Computed values

Crystal & Space group & System & Method & Remark & Electron effective mass [electron masses] & experimental value \\
\hline
rock-salt calcium oxide & - & uniaxial strain ∥ [111]: -0.8% & LDA & - & 0.54 & unstrained CaO (phase not stated): electron mass 0.5 m_e (700 K, Hall mobility) \\
YInN2 & P-4m2 & - & PBEsol & - & 0.21 & - \\
antiperovskite Ca3NSb & - & uniaxial strain ∥ [001]: -1.6% & TASK & - & 0.26 & - \\
Ca1 O3 Zn2 & I4/mmm, No. 139 & - & AM05 & - & 0.21 & - \\
SnZnS2 & P-4m2 & - & RPBE & - & 0.37 & - \\
Mg1 O2 Zn1 & P-6m2, No. 187 & - & PBE & - & 0.25 & - \\
B1 Ga1 P2 & R3m, No. 160 & - & LDA (VWN) & doubtful: the gap is so narrow that the bands may be inverted & 0.31 & - \\
antifluorite potassium telluride & - & biaxially strained by +2% in the (001) plane & LDA & - & 0.28 & - \\
calcium fluoride (CaF2) & Fm-3m, No. 225 & external pressure of 20 GPa & LDA & - & 0.56 & - \\
antifluorite lithium selenide & - & - & RPBE & - & 0.38 & - \\
wurtzite zinc selenide & - & external pressure of 0.5 GPa & PBE & - & 0.10 & ZnSe (F-43m) at ambient pressure: electron mass 0.16 m_e (zone-centre band edge, estimated for 0 K) \\
antifluorite lithium telluride & - & - & PBE & - & 0.35 & - \\